Calculated properties

crystal & system & theory & remark & molecular adsorption energy (negative if bound) [eV] \\
\hline
clean Mo(110) & Mo(CO)6 adsorbed on a full inhibitor layer of N,N-dimethylaniline (bound by PhNMe2 → C8H10N* + ½ H2; 2.0 per nm²), supercell area of 1.54 nm² & optB88-vdW//r2SCAN+rVV10 & not checked against measurements & -0.71 \\
bare Rh(111) & tetrakis(dimethylamido)hafnium adsorbed on a full inhibitor layer of aniline (bound by aniline → C6H6N* + ½ H2; 3.0 per nm²), 0.99 nm² cell & rev-vdW-DF2//r2SCAN+rVV10 & not checked against measurements; its electronic state is in doubt; r2SCAN+rVV10's magnetism here may be an artefact & -0.95 \\
a-Al2O3/O-Ru(EtCp)* with 7.2 OH nm⁻², formed via O-H* + Ru(EtCp)(dmpd) → O-Ru(EtCp)* + Hdmpd & H2 adsorbed, supercell area of 1.11 nm² & r2SCAN+rVV10 & not checked against measurements; a bond of the adsorbed molecule is much longer than in the gas; one patch of a glass that a learned potential made; the slab has a lower form & -0.22 \\
amorphous Si3N4 with 4.3 NH2 and 4.3 NH per nm² & tris(methylcyclopentadienyl)yttrium adsorbed, 1.16 nm² cell & rev-vdW-DF2//r2SCAN+rVV10 & not checked against measurements; one patch of a glass that a learned potential made; the reference surface relaxed to a lower form; the slab has a lower form & -1.32 \\